Computed values

We ran r²SCAN on Pb4SeTeS2 (Cmmm, orthorhombic) (remark: doubtful) and found that its orientationally averaged effective hole mass (harmonic average) is 0.119 m0. When a neutral Cu vacancy in CuAuF5 (C2/c) (28-atom cell) is calculated with rVV10, the M_tot per cell is 1 μB and the largest single-site spin moment (m_max) is 0.675 μB.